Compound; Space group; System; Method; Remark; Result
TaN; P-6m2; Mo diffusion via vacancies, occupying the Ta lattice site, associated with a missing Ta atom; RPBE on r²SCAN geometries; not checked against measurements; vacancy–solute binding energy, positive for attraction 0.20 eV
the gas-phase protolysis GeCl4 + N2H4 → GeCl3NHNH2 + HCl; -; -; transition-state theory with Eckart tunneling on ωB97M-V//ωB97X-D3(BJ); this method missed its lab check on rates; "decadic logarithm of the reaction rate constant in cm³ per molecule per second at 100 °C in the high-pressure limit -21.3; decadic logarithm of the reaction rate constant in cm³ per molecule per second at 200 °C in the high-pressure limit -19.8; decadic logarithm of the reaction rate constant in cm³ per molecule per second at 300 °C in the high-pressure limit -18.8; decadic logarithm of the reaction rate constant in cm³ per molecule per second at 400 °C in the high-pressure limit -18.0"
InGaZnO4; P2/m; Sn_Ga-N_O pair, Ga and Zn ordered in rows, charge +1, spin 1/2, on the O site with 2 Ga and 2 Zn at a mean 2.03 Å, about C1 symmetry, nucleus: O with 1 Zn at 1.99 Å and 3 In at 2.16 to 2.17 Å, 2.89 Å from the atom with the most spin; r²SCAN on HSE06 geometries; in a test radical the isotropic part was over 25% off the all-electron value; "Fermi contact hyperfine coupling a_iso of ¹⁷O -11.1 MHz; oxygen-17 anisotropic hyperfine constant b, defined by A∥ = a + 2b -6.57 MHz"
a-GaZnO (Ga:Zn = 1:1); -; "Ga atom (neighbours O at 1.83, 1.85 and 1.87 Å; nearest metal Zn at 2.88 Å; 1.8 Å from the defect) with the most spin in its sphere at an O vacancy (charge +1; the missing O was bonded to 1 Ga and 2 Zn; nearest metals Ga at 1.8 Å, Zn at 2.1 Å, Zn at 2.2 Å, Ga at 2.9 Å and Ga at 3.3 Å)"; HSE06 on r²SCAN geometries; "a learned potential made the glass; this form is never the stable one in HSE06"; "s-projected atomic spin population (PAW sphere) 0.059 electrons; atomic p spin population (PAW sphere) 0.060 electrons; l = 2 spin population in the atom's PAW augmentation sphere 0.021 electrons"
Pca2_1 Hf0.5Zr0.5O2 (011) slab in vacuum (8 cation layers); -; polar axis c, Hf and Zr in alternate planes, at +1.5% biaxial strain, bare, faces named by its polarization as cut; r²SCAN+rVV10; "not checked against measurements; the film left that phase as it relaxed, and what it became depends on the search; the k-mesh can miss a band edge"; "ionization potential E_vac − E_VBM at the positively polarized surface 6.26 eV; E_vac − E_VBM at the negative polar surface 6.25 eV; electron affinity E_vac − EC on the side with positive bound polarization charge 2.00 eV; electron affinity of the negative polar surface 2.00 eV; theoretical band gap Eg (counting any surface states) 4.3 eV"
3C-SiC; F-43m; Fe on C's site, charge +1, 1 unpaired electron, Fe relaxed off the site, like an interstitial beside a vacancy; hybrid DFT (HSE06); from a small supercell, whose images affect the defect strongly; "d(Fe–Si) for the 2 closest Si neighboring Fe or its starting site 2.09 angstrom; Fe–Si stretching force constant for the 2 nearest Si atoms among the neighbors of Fe and of its initial site 15.3 eV/Å²; 3rd shortest Fe–Si distance, counting neighbors of Fe and of its unrelaxed position 2.12 angstrom; Fe–Si stretching force constant for the 3rd nearest Si among the neighbors of Fe and of its initial site 12.6 eV/Å²; d(Fe–C) for the 2 closest C neighboring Fe or its starting site 2.20 angstrom; Fe–C stretching force constant for the 2 nearest C atoms among the neighbors of Fe and of its initial site 3.7 eV/Å²"
bixbyite In2O3; -; Si_In-F_O pair, ground-state configuration in each charge state; hybrid DFT (HSE06); not checked against measurements; "shift of the defect formation energy on -1.5% hydrostatic volume change, q = +2, Fermi level pinned at the valence band maximum -103 meV; shift of the defect formation energy on +1.5% hydrostatic volume change, q = +2, Fermi level pinned at the valence band maximum 86 meV; formation energy shift for q = +2 at EF = EV under -2% in-plane biaxial strain on (001), energetically preferred orientation -152 meV; formation energy shift for q = +2 at EF = EV under +2% in-plane biaxial strain on (001), energetically preferred orientation 63 meV; formation energy at -1% strain under [110] uniaxial stress relative to the unstrained crystal, charge state +2, energetically most favourable orientation, Fermi level at the valence band maximum -58 meV; formation energy at +1% strain under [110] uniaxial stress relative to the unstrained crystal, charge state +2, energetically most favourable orientation, Fermi level at the valence band maximum -1 meV"
Al/Sc-terminated Al3Sc(111) with one Sc atom 0.2 Å below the surface replaced by O; -; off-site relaxation of O; rev-vdW-DF2; "this method missed its lab check on pure metals; metastable, as a structure with a displaced host atom lies lower"; "reaction energy for substituting O for Sc, consuming H2O(g) and releasing H2(g) and Sc(s) 0.44 eV; segregation energy relative to the equivalent site 4.9 Å below the surface (negative if this site is favored) -1.24 eV"
bare Ir(111); -; "C atom (in C5H5Ru; bonded to H, 2 C and Ru; one of 5 alike) of the adsorbed product of the step RuCp2 → Ru(C5H5)* + C5H5*, coverage 0.98 per nm²"; PBEsol ΔSCF on r²SCAN+rVV10 geometries; "not checked against measurements; the product may have lower forms"; work-function-corrected C 1s BE shift (adsorbate-free surface Φ added) relative to C bonded to H, 2 C and Ru in gas-phase Ru(C5H5)2 0.02 eV
a-InGaO (In:Ga = 3:1); -; "Ga atom (neighbours O at 1.83, 1.89, 1.89 and 2.06 Å; nearest metal In at 2.96 Å; 1.69 Å from the defect) at an O vacancy (charge +1; the missing O was bonded to 3 In and 1 Ga; nearest metals Ga at 1.7 Å, In at 1.9 Å, In at 2.4 Å, In at 3.2 Å and Ga at 3.4 Å)"; HSE06 on r²SCAN geometries; "not checked against measurements; a learned potential made the glass; it may ionize in a larger cell; this method's Ga and In couplings were 30 to 70% too small in two measured radicals; the isotropic part lacks core polarization; this form is never the stable one in HSE06"; "isotropic component of the ⁶⁹Ga hyperfine coupling tensor 787 MHz; smallest-magnitude principal value of the ⁶⁹Ga hyperfine tensor 754 MHz; principal value of A(⁶⁹Ga) with the second-largest magnitude 757 MHz; gallium-69 principal hyperfine parameter A of largest magnitude 852 MHz"
clean (100)-oriented TiN surface; -; "reaction RuO4 → RuO3* + O* at a full inhibitor layer of pivalic acid (bound by tBuCOOH → C5H9O2* + ½ H2; 3.9 per nm²), 1.78 nm² supercell"; rev-vdW-DF2//r²SCAN+rVV10; "not checked against measurements; from a constrained structure, not a true saddle; the reference layer relaxed to a lower form; the top may be a constrained point on the way into the layer"; "apparent activation energy relative to the separated reactants 0.70 eV; transition-state destabilization by the inhibitor (positive if raised), inhibited minus uninhibited surface at their respective best sites 6.31 eV"
H3O⁺-assisted Si–O bond scission of Si(OH)3-OH by aqueous H3PO4; -; with 3 extra water molecules treated explicitly, 1 mol L⁻¹ preassembled etchant, via an associative pathway; LC-ωPBE-D3(BJ)/SMD//B3LYP-D4; this method missed its lab check; "largest free energy barrier at 25 °C measured from the reactants or any preceding minimum 49.1 kJ/mol; log10 of the Eyring rate constant per bond (s⁻¹) at 25 °C and 1 M preassociated etchant 4.2"